DFT results

| Formula | Space group | Case | Functional | Remark | Result |
|---|---|---|---|---|---|
| InBNP | #187 | - | PBE+D3(BJ) | doubtful | elastic constant C44 4.32 GPa; Poisson's ratio (Hill average) 0.377 |
| GeSiO4 | #65 | +0.8% biaxial strain in the (001) plane | PBE | without LO-TO splitting | highest zone-center phonon 831 cm-1 |
| Hf2ZrSe3Te3 | #156 | +0.5% biaxial strain in the (0001) plane | PBE+D3(BJ) | - | strain normal to the (0001) plane -0.200 % |
| InScO3 | #156 | - | WC | doubtful | hole mass (harmonic mean over directions) 1.299 m_e |
| scandium orthoaluminate (ScAlO3) | #155 | +2% biaxial strain in the (0001) plane, other dimensions held | PET-OMAD-S+D3(BJ) (machine-learned potential) | - | energy relative to the unstrained cell 12.74 meV/atom; mean in-plane stress, positive in tension 9.987 GPa |
| Li4MnFe3O8 | #2 | - | PBE+U | - | magnetic moment 0.1 μB/atom |
| Sn2SSe | #166 | on the lattice of Pb2SSe | r2SCAN+rVV10 | - | calculated band gap 0.0 eV |
| Sr3Hf2SnO9 | #123 | - | PET-OMat-S+D3(BJ) (machine-learned potential) | - | volume 14 Å³/atom |
| NbMoN2 | #25 | -3.6% biaxial strain in the (001) plane | optB88-vdW | - | density of states within about 0.2 eV of the Fermi level 0.391 states/eV per atom; energy relative to the unstrained cell 68.93 meV/atom; mean in-plane stress, positive in tension -30.06 GPa |
| Pt6GeSi2 | #174 | - | r²SCAN | - | volume 15 Å³/atom |
| Sc2Ge2Te5 | P-3m1 | - | rev-vdW-DF2 | - | lattice constant a 4.168 Å; lattice constant c 17.06 Å; density 5.648 g/cm³; mean distance to the nearest neighbour 2.915 Å; shortest distance from Te to its first shell of neighbours 2.843 Å; longest distance from Te to its first shell of neighbours 3.065 Å |
| MgZn5O6 | P3m1 | -1% biaxial strain in the (0001) plane | PBEsol | - | hole mass (harmonic mean over directions) 0.584 m_e; energy relative to the unstrained cell 1.725 meV/atom; mean in-plane stress, positive in tension -2.183 GPa |